PW91 run on WHfO4 (Cmmm) finished: theoretical band gap Eg = 0.00 eV
MACE-MPA-0 (machine-learned potential) run on HfSe2, sheet, +2.4% uniaxial strain in its plane, at right angles to a shortest lattice vector, other dimensions held finished: lowest optical phonon frequency at Γ (imaginary shown as negative) = 103.3 cm^-1